| Compound | System | Theory | Remark | Result |
|---|---|---|---|---|
| porous carbon-doped oxide (SiCOH) with a methyl-to-silicon ratio of 2:3 (Si27C18O45H54 supercell) | reaction Si-O + H2S → Si-SH + H-O of one molecule with one Si-O bond, one typical bond, r = 1.63 Å, θ(Si–O–Si) = 143°, nearest neighbors of attacked Si: 3 O and 1 C, of leaving O: 2 Si | transition-state theory on r²SCAN+rVV10 | not checked against measurements; the glass is a bond-switching model; rough, as the saddle's unstable mode wasn't resolved; no tunnelling or back reaction | log10 of the pre-exponential factor in s⁻¹ at 25 °C, including the zero-point contribution 9.9; log10 of the rate constant in s⁻¹ from the pre-reaction complex at 400 °C -7.2; log10 of the number of reactions per bond per second at 400 °C when equilibrated with the gas at 1 bar -11.1; log10 of the pre-exponential factor in s⁻¹ at 400 °C, including the zero-point contribution 10.2; log10 of the rate constant in s⁻¹ from the pre-reaction complex at 900 °C 0.3; log10 of the number of reactions per bond per second at 900 °C when equilibrated with the gas at 1 bar -4.3 |
| Si-rich a-SiN:H with 13 at.% H (Si52N56H16 model) | reaction Si-Si + HCl → Si-Cl + H-Si of one molecule with one Si-Si bond, attack on Si bonded to 3 N and 1 Si at one representative 2.44 Å bond, displacing Si bonded to 3 N and 1 Si at 90°, 114° and 119° to the breaking bond | transition-state theory on r²SCAN+rVV10 | not checked against measurements; the glass is a bond-switching model; no tunnelling or back reaction | log10 of the pre-exponential factor in s⁻¹ at 900 °C, including the zero-point contribution 13.2 |
| amorphous SiOₓ with x = 1.5 (modelled as Si44O66) | reaction Si-O + HCl → Si-Cl + H-O of one molecule with one Si-O bond, at one 1.66 Å bond picked for a low transition state, with the attacked Si bonded to 3 O and 1 Si, and the leaving O to 2 Si at an angle of 121° to the bond | transition-state theory on r²SCAN+rVV10 | not checked against measurements; the glass is a bond-switching model; rough, as the saddle's unstable mode wasn't resolved; a higher saddle may lie on the way; no tunnelling or back reaction | log10 of the pre-exponential factor in s⁻¹ at 900 °C, including the zero-point contribution 12.3 |
| amorphous GeSe network | reaction Ge-Se + H2 → Ge-H + H-Se of one molecule with one Ge-Se bond, one representative site, d(Ge–Se) = 2.52 Å, ∠Ge–Se–Ge = 109°, attacked Ge bound to 3 Se, leaving Se to 2 Ge | transition-state theory on r²SCAN+rVV10 | not checked against measurements; a learned potential made the glass; the attacked bond doesn't fully break; no tunnelling or back reaction | log10 of the pre-exponential factor in s⁻¹ at 25 °C, including the zero-point contribution 13.9; log10 of the rate constant in s⁻¹ from the pre-reaction complex at 400 °C 2.4; log10 of the pre-exponential factor in s⁻¹ at 400 °C, including the zero-point contribution 13.2; log10 of the rate constant in s⁻¹ from the pre-reaction complex at 900 °C 6.7; log10 of the pre-exponential factor in s⁻¹ at 900 °C, including the zero-point contribution 12.9 |
| amorphous SiBCN with 8% H (modelled as Si28B24N54C8H10) | reaction Si-C + CH3OH → Si-OCH3 + H-C of one molecule with one Si-C bond, at one 1.93 Å bond picked for a low transition state, with the attacked Si bonded to 3 N and 1 C, and the leaving C to 2 B and 2 Si at angles of 95°, 112° and 129° to the bond | transition-state theory on r²SCAN+rVV10 | not checked against measurements; the glass is a bond-switching model; no tunnelling or back reaction | log10 of the pre-exponential factor in s⁻¹ at 25 °C, including the zero-point contribution 13.6; log10 of the pre-exponential factor in s⁻¹ at 400 °C, including the zero-point contribution 13.5; log10 of the pre-exponential factor in s⁻¹ at 900 °C, including the zero-point contribution 13.5 |
| amorphous Zn2SiO4 network | reaction Si-O + H2 → Si-H + H-O of one molecule with one Si-O bond, for cleavage of one typical Si–O bond of length 1.6 Å, Si center bound to 4 O, departing O bound to 1 Si and 2 Zn, angles at O of 96° and 149° to the bond | transition-state theory on r²SCAN+rVV10 | not checked against measurements; a learned potential made the glass; other bonds change too; reducing the cations instead may be far more favourable; the attacked bond doesn't fully break; no tunnelling or back reaction | log10 of the pre-exponential factor in s⁻¹ at 25 °C, including the zero-point contribution 13.0; log10 of the pre-exponential factor in s⁻¹ at 400 °C, including the zero-point contribution 12.6; log10 of the pre-exponential factor in s⁻¹ at 900 °C, including the zero-point contribution 12.4 |
| amorphous SiOCN with 11% H (modelled as Si40O40N18C10H14) | reaction Si-C + HCl → Si-Cl + H-C of one molecule with one Si-C bond, at one 1.88 Å bond picked as typical, with the attacked Si bonded to 2 O, 1 N and 1 C, and the leaving C to 4 Si at angles of 105°, 111° and 122° to the bond | transition-state theory on r²SCAN+rVV10 | not checked against measurements; the glass is a bond-switching model; the highest of 2 saddles; rough, as the saddle's unstable mode wasn't resolved; a higher saddle may lie on the way; no tunnelling or back reaction | log10 of the pre-exponential factor in s⁻¹ at 900 °C, including the zero-point contribution 11.5 |
| amorphous As2Se3 | reaction Se-Se + HF → Se-F + H-Se of one molecule with one Se-Se bond, at one 2.33 Å bond picked as typical, with the attacked Se bonded to 1 Se and 1 As, and the leaving Se to 1 Se and 1 As at an angle of 103° to the bond | transition-state theory on r²SCAN+rVV10 | not checked against measurements; a learned potential made the glass; the highest of 2 saddles; no tunnelling or back reaction | log10 of the pre-exponential factor in s⁻¹ at 900 °C, including the zero-point contribution 12.6 |